Simulation summary

With r2SCAN, we obtain for Ti substituting for Al (site 2 of 2) in GaAl6P7 in R3 (1 in 12) a total spin magnetic moment of the cell of 1 μ_B and a max. atomic spin moment ms of 0.806 μ_B. Calculations on Li substituting for In in wurtzite InN in P63mc (1 in 18) with MS0 yield a total spin magnetic moment of the cell of 0.000 μ_B and a max. atomic spin moment ms of 0.000 μ_B. With HSE06, we obtain for a neutral gallium monovacancy in La₂NiGaO₆ in C2/m (40-atom cell) (remark: doubtful) a total spin magnetic moment of the cell of 1 μ_B. With r2SCAN+rVV10, we obtain for a neutral nickel monovacancy (site 1 of 2) in Fr₂Ni₃S₄ in Fmmm (36-atom cell) a total spin magnetic moment of the cell of 2 μ_B and a max. atomic spin moment ms of 0.218 μ_B. With WC, we obtain for Sc substituting for Ba in Ba2LaTaO6 in R-3 (1 in 8) a total spin magnetic moment of the cell of 1 μ_B and a max. atomic spin moment ms of 0.400 μ_B. Calculations on a neutral Sr vacancy (site 1 of 2) in Sr8AuP5 in I-4 (28-atom cell) with r2SCAN+D3(BJ) yield a total spin magnetic moment of the cell of 2 μ_B and a max. atomic spin moment ms of 0.466 μ_B. With rVV10, we obtain for nitrogen on the sulfur site (site 2 of 2) in SeS in P2₁2₁2₁ (1 in 16) a total spin magnetic moment of the cell of 1 μ_B and a max. atomic spin moment ms of 0.224 μ_B. With PBEsol, we obtain for antimony on the tellurium site in MgCdSTe in Pmm2 (1 in 8) (remark: doubtful) a total spin magnetic moment of the cell of 0.254 μ_B and a max. atomic spin moment ms of 0.070 μ_B. Calculations on scandium on the zirconium site in ZrRuI₆ in P31m (1 in 6) with rVV10 yield a total spin magnetic moment of the cell of 1 μ_B and a max. atomic spin moment ms of 0.224 μ_B. Calculations on phosphorus on the sulfur site (1-fold site) in Bi₂OS₂ in P4/nmm (25% P) with LDA (remark: doubtful: the moment doesn't fit the electron count, so bands are partly filled on this k-mesh) yield a total spin magnetic moment of the cell of 0.567 μ_B and a max. atomic spin moment ms of 0.236 μ_B. With PBEsol, we obtain for a neutral barium monovacancy in BaScAsO₅ in C2/c (32-atom cell) a total spin magnetic moment of the cell of 2 μ_B and a max. atomic spin moment ms of 0.561 μ_B. With LDA, we obtain for a neutral F vacancy (site 1 of 2) in AgCu2BiF8 in I-4 (24-atom cell) a total spin magnetic moment of the cell of 3 μ_B and a max. atomic spin moment ms of 0.550 μ_B. Calculations on cobalt on the mercury site in zinc-blende HgSe in F4̄3m (1 in 27) with LDA (remark: doubtful: the moment doesn't fit the electron count, so bands are partly filled on this k-mesh) yield a total spin magnetic moment of the cell of 2.831 μ_B and a max. atomic spin moment ms of 2.208 μ_B. Calculations on hafnium on the indium site (site 2 of 2) in In₂Al₂BAs₅ in R3m (1 in 8) with r2SCAN+rVV10 (remark: doubtful: the moment doesn't fit the electron count, so bands are partly filled on this k-mesh) yield a total spin magnetic moment of the cell of 0.718 μ_B and a max. atomic spin moment ms of 0.232 μ_B. With r2SCAN, we obtain for bromine on the sulfur site (site 1 of 5) in Cs₂Ba₃Cu₂Sb₂S₁₀ in P1̄ (1 in 20) a total spin magnetic moment of the cell of 1 μ_B and a max. atomic spin moment ms of 0.224 μ_B. With PBEsol, we obtain for neutral hydrogen at an interstitial site in BaMnAs₂O₈ in C2/m (36-atom cell) (remark: not the ground state) a total spin magnetic moment of the cell of 8 μ_B and a max. atomic spin moment ms of 2.267 μ_B.